Computed values

[r2SCAN+SOC] CdHgSSe (11-20) surface in P3m1, film thickness 4.3 Å (remark: doubtful: it includes the strain energy of another functional's geometry): specific surface energy = 0.23 J m-2
[PBE] TaNb3Al12 in Pmmm, Ti substituting for Nb (site 2 of 2), 1 in 6: substitutional energy = 0.12 eV
[PW91] HfO2 in P42/nmc, (100) surface, 5.4 Å film (remark: doubtful: it includes the strain energy of another functional's geometry): specific surface energy = 1.86 J m-2
[r2SCAN] NaCrSe2 (11-20) surface in R-3m, film thickness 3.7 Å: mean NN distance = 2.539 angstrom, extent of the slab's atomic coordinates along the surface normal = 2.200 angstrom, shortest interatomic contact = 2.413 angstrom
[PBE] Rb2Cs2PCl in R-3m, S substituting for Cl, 1 in 4: net spin magnetic moment per cell = 1 μ_B, largest on-site spin moment = 0.087 μ_B
[PBEsol] Pt3Au2Ag (010) surface in Amm2, film thickness 6.9 Å: vacuum work function = 5.00 eV
[SevenNet-l3i5 (machine-learned potential)] CoNiGeSi in Pmc21: lowest Γ-point phonon frequency excluding acoustic modes (imaginary reported as negative) = 127.0 cm⁻¹
[LDA] HfTiTe3Se, nanosheet: N(E) within ~0.4 eV of E_F = 0.362 states/eV per atom
[PBEsol] Mg8TeS3Se4 in R-3m: orientationally averaged effective hole mass (harmonic average) = 0.359 m_0, maximum zone-centre vibrational frequency of the computational cell = 371.7 cm⁻¹, ΔE_mix vs. R-3m Mg2SSe and R-3m Mg2TeSe = 30.09 meV/atom, modulus of rigidity (Hill average) = 44.87 GPa, Young's modulus (Voigt–Reuss–Hill average) = 109.8 GPa, single-crystal elastic constant C11 = 125.8 GPa
[r2SCAN+D3(BJ)] Zn6S4SeTe in P3m1, neutral Zn vacancy defect (site 3 of 6), 36 atoms per supercell, pure elements as reference (remark: doubtful: it includes the strain energy of another functional's geometry): E_f = 3.25 eV
[MS2] TaWMoN3 in R3, Bi substituting for Mo, 1 in 4: N(E) within ~0.4 eV of E_F = 0.401 states/eV per atom
[PBEsol] Ba4Cl3F5 in Pm: ΔH_f = -3.37 eV atom⁻¹
[PBEsol] Fe2Co3PtNi2 in Pmmm, Mn substituting for Fe (next to 4 Co, 4 Ni and 4 Pt), 25% Mn: a-axis lattice constant = 3.588 angstrom, b = 3.597 angstrom, lattice constant c = 7.014 angstrom, average nearest-neighbor distance at the 12-coordinate dopant site = 2.570 angstrom, relative variation of the volume per atom = 0.374 %
[PBE] InAlPSb in R3m, neutral In on the Al site, 28 atoms per supercell, pure elements as reference (remark: doubtful: it includes the strain energy of another functional's geometry): E_f = 0.38 eV
[GFN1-xTB (tight binding)] CoIrPdNi5Si8 in Pm: ΔE_mix vs. Pm CoPd2Ni5Si8 and Pm CoIr2Ni5Si8 = -3.682 meV/atom
[SevenNet-0 (machine-learned potential)] SnPb3Se2S2 in Pmm2: bulk elastic modulus = 34 GPa